First-principles data

Calculations on C<sub>16</sub>H<sub>12</sub>N<sub>2</sub>NiO<sub>5</sub> (#2) with r2SCAN+rVV10 yield an elastic tensor component C<sub>24</sub> of 8.3 GPa, an elastic tensor component C<sub>25</sub> of -3.5 GPa, an elastic tensor component C<sub>26</sub> of -7.2 GPa, an elastic tensor component C<sub>34</sub> of -1.6 GPa, an elastic tensor component C<sub>35</sub> of -0.6 GPa and an elastic tensor component C<sub>36</sub> of -4.3 GPa. Calculations on AsBa<sub>6</sub>P<sub>2</sub> (#12) with r2SCAN+rVV10 yield an elastic tensor component C<sub>46</sub> of 4.3 GPa. With r2SCAN, we obtain for Ni<sub>8</sub>V (#139) an elastic tensor component C<sub>11</sub> of 388 GPa, an elastic tensor component C<sub>12</sub> of 104 GPa, an elastic tensor component C<sub>13</sub> of 186 GPa, an elastic tensor component C<sub>33</sub> of 308 GPa, an elastic tensor component C<sub>44</sub> of 149 GPa and an elastic tensor component C<sub>66</sub> of 67.5 GPa. With r2SCAN, we obtain for Ga<sub>3</sub>RuSr<sub>2</sub> (#194) an elastic tensor component C<sub>11</sub> of 80.8 GPa, an elastic tensor component C<sub>12</sub> of 23.2 GPa, an elastic tensor component C<sub>13</sub> of 43.9 GPa, an elastic tensor component C<sub>33</sub> of 160 GPa and an elastic tensor component C<sub>44</sub> of 46.6 GPa. With r2SCAN, we obtain for C<sub>2</sub>Sc<sub>3</sub>Te<sub>2</sub>Zr (#156) an elastic tensor component C<sub>11</sub> of 202 GPa, an elastic tensor component C<sub>12</sub> of 59.0 GPa, an elastic tensor component C<sub>13</sub> of 73.4 GPa, an elastic tensor component C<sub>33</sub> of 212 GPa, an elastic tensor component C<sub>44</sub> of 82.8 GPa and an elastic tensor component C<sub>14</sub> of -1.8 GPa. Calculations on CrFeMgO<sub>4</sub> (#91) with r2SCAN+U yield an elastic tensor component C<sub>11</sub> of 315 GPa, an elastic tensor component C<sub>12</sub> of 114 GPa, an elastic tensor component C<sub>13</sub> of 147 GPa, an elastic tensor component C<sub>33</sub> of 280 GPa, an elastic tensor component C<sub>44</sub> of 102 GPa and an elastic tensor component C<sub>66</sub> of 69.4 GPa. With r2SCAN, we obtain for BeCdS<sub>2</sub> (#33) an elastic tensor component C<sub>44</sub> of 32.6 GPa, an elastic tensor component C<sub>55</sub> of 27.6 GPa and an elastic tensor component C<sub>66</sub> of 36.5 GPa. With r2SCAN, we obtain for In<sub>5</sub>Sc<sub>3</sub> (#65) an elastic tensor component C<sub>44</sub> of 39.7 GPa, an elastic tensor component C<sub>55</sub> of 41.6 GPa and an elastic tensor component C<sub>66</sub> of 41.7 GPa. Calculations on Co<sub>5</sub>RhSc<sub>6</sub> (#65) with r2SCAN yield an elastic tensor component C<sub>11</sub> of 205 GPa, an elastic tensor component C<sub>12</sub> of 60.9 GPa, an elastic tensor component C<sub>13</sub> of 56.8 GPa, an elastic tensor component C<sub>22</sub> of 206 GPa, an elastic tensor component C<sub>23</sub> of 57.2 GPa and an elastic tensor component C<sub>33</sub> of 200 GPa. Calculations on GePtSiY (#63) with r2SCAN yield an elastic tensor component C<sub>11</sub> of 165 GPa, an elastic tensor component C<sub>12</sub> of 102 GPa, an elastic tensor component C<sub>13</sub> of 67.7 GPa, an elastic tensor component C<sub>22</sub> of 197 GPa, an elastic tensor component C<sub>23</sub> of 117 GPa and an elastic tensor component C<sub>33</sub> of 197 GPa. With r2SCAN, we obtain for La<sub>4</sub>Mg<sub>2</sub>O<sub>12</sub>RuSr<sub>2</sub> (#139) an elastic tensor component C<sub>11</sub> of 291 GPa, an elastic tensor component C<sub>12</sub> of 46.1 GPa, an elastic tensor component C<sub>13</sub> of 91.6 GPa, an elastic tensor component C<sub>33</sub> of 271 GPa, an elastic tensor component C<sub>44</sub> of 74.7 GPa and an elastic tensor component C<sub>66</sub> of 71.7 GPa. Calculations on (C<sub>6</sub>H<sub>6</sub>O<sub>2</sub>)(C<sub>10</sub>H<sub>2</sub>N<sub>4</sub>) (#2) with r2SCAN+rVV10 yield an elastic tensor component C<sub>45</sub> of -1.4 GPa, an elastic tensor component C<sub>46</sub> of 1.6 GPa and an elastic tensor component C<sub>56</sub> of -0.6 GPa. With r2SCAN+U, we obtain for CuGe<sub>2</sub>NiO<sub>6</sub> (#15) an elastic tensor component C<sub>44</sub> of 73.3 GPa, an elastic tensor component C<sub>55</sub> of 49.7 GPa, an elastic tensor component C<sub>66</sub> of 19.8 GPa, an elastic tensor component C<sub>15</sub> of 37.5 GPa, an elastic tensor component C<sub>25</sub> of 24.5 GPa and an elastic tensor component C<sub>35</sub> of 26.9 GPa. Calculations on NiTbZn (#189) with r2SCAN yield an elastic tensor component C<sub>11</sub> of 133 GPa, an elastic tensor component C<sub>12</sub> of 69.6 GPa, an elastic tensor component C<sub>13</sub> of 80.6 GPa, an elastic tensor component C<sub>33</sub> of 127 GPa and an elastic tensor component C<sub>44</sub> of 40.8 GPa. Calculations on GdO<sub>19</sub>Ta<sub>7</sub> (#188) with r2SCAN yield an elastic tensor component C<sub>11</sub> of 274 GPa, an elastic tensor component C<sub>12</sub> of 236 GPa, an elastic tensor component C<sub>13</sub> of 100 GPa, an elastic tensor component C<sub>33</sub> of 400 GPa and an elastic tensor component C<sub>44</sub> of 78.4 GPa. With r2SCAN, we obtain for CrNi<sub>12</sub>Si<sub>3</sub> (#123) an elastic tensor component C<sub>11</sub> of 324 GPa, an elastic tensor component C<sub>12</sub> of 182 GPa, an elastic tensor component C<sub>13</sub> of 183 GPa, an elastic tensor component C<sub>33</sub> of 322 GPa, an elastic tensor component C<sub>44</sub> of 147 GPa and an elastic tensor component C<sub>66</sub> of 145 GPa.